DFT-PBE predicts that orthorhombic HfZr3O8 (hafnium zirconium oxide) in C222 (+1.5% biaxial strain parallel to (001)) has a distance from Hf to its farthest first-shell neighbor of 2.164 Å and an out-of-plane strain normal to (001) of -1.876 %.
DFT-PBEsol gives Hf2SnGeO8 in Immm (-2.4% uniaxial strain along [100]) a distance from Hf to its farthest first-shell neighbor of 2.092 Å and a strain averaged over the two transverse directions of 0.789 %.
DFT-PBE gives monoclinic Hf2TiCrN4 (hafnium titanium chromium nitride) in P2/m (-1.5% biaxial strain parallel to (100)) a distance from Hf to its farthest first-shell neighbor of 2.213 Å and an out-of-plane strain normal to (100) of 1.220 %.
PBE+D3(BJ) gives monoclinic Hf3TiS8 (hafnium titanium sulfide) in P2/m (+1.5% biaxial strain parallel to (001)) a distance from Hf to its farthest first-shell neighbor of 2.543 Å and an out-of-plane strain normal to (001) of -0.600 %.
DFT-PBEsol gives HfWTi2Si4 in Pm (-1.5% biaxial strain in the (001) plane) a distance from Hf to its farthest first-shell neighbor of 2.783 Å and an out-of-plane strain normal to (001) of 1.543 %.
DFT-PBEsol gives monoclinic Hf6C5 (hafnium carbide) in C2/m (+2.4% biaxial strain parallel to (001)) a distance from Hf to its farthest first-shell neighbor of 2.375 Å and an out-of-plane strain normal to (001) of -1.248 %.
DFT-r2SCAN gives monoclinic CHfNTi in Pm (+1.6% uniaxial strain parallel to [001]) a distance from Hf to its farthest first-shell neighbor of 2.300 Å and a strain averaged over the two transverse directions of -0.296 %.
DFT-r2SCAN predicts that monoclinic C3Hf8N3 in C2/m (-1% biaxial strain parallel to (001)) has a distance from Hf to its farthest first-shell neighbor of 2.335 Å and an out-of-plane strain normal to (001) of 0.901 %.
DFT-PBE gives monoclinic SrHfSb6 (strontium hafnium antimonide) in Cm (pressure: 1.5 GPa) a distance from Hf to its farthest first-shell neighbor of 3.284 Å and a dilatation ΔV/V of -3.803 %.
DFT-r2SCAN gives monoclinic Zr4Hf3N7 (zirconium hafnium nitride) in C2/m (+3% biaxial strain parallel to (001)) a distance from Hf to its farthest first-shell neighbor of 2.310 Å and an out-of-plane strain normal to (001) of -2.057 %.
DFT-PBE predicts that orthorhombic CHf4N3 in Pmmm (-2.4% uniaxial strain parallel to [001]) has a distance from Hf to its farthest first-shell neighbor of 2.286 Å and a strain averaged over the two transverse directions of 0.591 %.
DFT-PBEsol gives orthorhombic SnHfS3 (tin hafnium sulfide) in Pnma (-3% uniaxial strain parallel to [010]) a distance from Hf to its farthest first-shell neighbor of 2.551 Å and a strain averaged over the two transverse directions of 0.841 %.